{"compound": "Al1 Ga2 S6 Sc1", "space_group": "R3, No. 146", "method": "HSE06 hybrid DFT", "remark": "doubtful: it includes the strain energy of another functional's geometry", "energy of mixing from ScGaS3 and AlGaS3 in the R3c structure [meV/atom]": 5.909}